DFT results

| Crystal | Space group | Case | Theory | Result |
|---|---|---|---|---|
| SrGa2As2 | P63/mmc | - | PBEsol | average volume per atom 24 Å^3/atom |
| Cu3NaSe2 | R-3m, no. 166 | - | PBEsol | average volume per atom 18 Å^3/atom |
| Bi2O6SnSr | R3, no. 146 | - | PBEsol | CBM effective mass 1.20 m₀ |
| InPd6V | P4/mmm, no. 123 | at 10 GPa | TM | density of states within about 0.2 eV of the Fermi energy 0.544 states/eV per atom; spin polarisation of the electronic states near the Fermi level 37.65 %; maximum site-projected spin moment 0.589 μ_B |